[revTPSS] Co2NiGe2 (Pmma, #51): ΔHf = -0.31 eV/atom
[r2SCAN] Sc5In3 (P6_3/mcm, #193): crystal density = 4.95 g cm⁻³, energy above the convex hull of competing phases = 41 meV atom⁻¹, E_coh = 3.87 eV/atom, DOS at EF = 1.12 per eV per atom
[an independent-particle absorption spectrum (r2SCAN, shifted to HSE06's gap)] CsFeSiO4 (Pna2_1, #33), gap: HSE06, wavelength: 589, thickness: 500: theoretical optical absorption edge minus bandgap = 0.04 eV, RI at 589 nm = 1.70, double refraction for 589 nm light = 0.013
[strained cells' stresses (r2SCAN)] Bi2In4Se9 (P-3c1, #165): longitudinal modulus M passed to AMSET = 88 GPa
[r2SCAN+rVV10] copper magnesium tin selenide (I-42m, #121), temperature: 300: lattice thermal conductivity along the c axis at room temperature (BTE, r2SCAN) = 4.11 W m⁻¹ K⁻¹
[r2SCAN] LaGa2H2 (P-3m1) (remark: without scattering by electrons; metallic, and in good metals electrons carry most of the heat; the lattice part leaves out scattering by electrons, so may be too high): κL along a at room temperature (BTE, r2SCAN) = 6.71 W m⁻¹ K⁻¹, component of the lattice thermal conductivity tensor along b at room temperature (DFT-r2SCAN, BTE) = 6.71 W m⁻¹ K⁻¹, lattice thermal conductivity along the c axis at room temperature (BTE, r2SCAN) = 3.88 W m⁻¹ K⁻¹, isotope-pure κph at room temperature, averaged over directions (BTE, r2SCAN) = 5.83 W m⁻¹ K⁻¹, largest principal value of the r2SCAN BTE lattice thermal conductivity tensor at room temperature = 6.71 W m⁻¹ K⁻¹
[r2SCAN] NaGd4S5 (I4/m, #87), temperature: 300 (remark: without scattering by electrons or spins; metallic, and in good metals electrons carry most of the heat; the lattice part leaves out scattering by electrons, so may be too high): largest principal value of the r2SCAN BTE lattice thermal conductivity tensor at room temperature = 31.17 W m⁻¹ K⁻¹, isotope-pure κph at room temperature, averaged over directions (BTE, r2SCAN) = 26.09 W m⁻¹ K⁻¹, κL along a at room temperature (BTE, r2SCAN) = 21.90 W m⁻¹ K⁻¹, component of the lattice thermal conductivity tensor along b at room temperature (DFT-r2SCAN, BTE) = 21.90 W m⁻¹ K⁻¹, lattice thermal conductivity along the c axis at room temperature (BTE, r2SCAN) = 31.17 W m⁻¹ K⁻¹
[r2SCAN] Pt5HgP (P4/mmm), (111) surface: γ_surf = 1.32 J m-2
[r2SCAN] CaPb2RuO6 (P2_1/c, #14): G-modulus = 37 GPa, elastic modulus = 100 GPa
[HSE06] CaCdZn2Se4 (I-42m, #121), temperature: 300: κph at room temperature along the most thermally conductive direction, from the BTE at the HSE06 level = 3.81 W m⁻¹ K⁻¹, orientation-averaged phonon thermal conductivity at room temperature excluding phonon-isotope scattering (BTE with the HSE06 hybrid functional) = 3.61 W m⁻¹ K⁻¹, Γ_4ph/Γ_total of heat-carrying modes (300 K, BTE, HSE06) = 14.0 %, phonon mean free path at 50% cumulative lattice thermal conductivity at room temperature (BTE, HSE06) = 36.8 nm, lattice thermal conductivity along the a axis at room temperature from the Boltzmann transport equation with HSE06 = 3.81 W m⁻¹ K⁻¹, BTE-calculated LTC along the b axis at room temperature using HSE06 = 3.81 W m⁻¹ K⁻¹
[r2SCAN+rVV10] (111)-oriented PbTe2 surface (I4/mcm, #140): γ_surf = 0.38 J m-2
[HSE06] AgHg2InSe4 (Cm, #8): theoretical smallest direct gap = 0.23 eV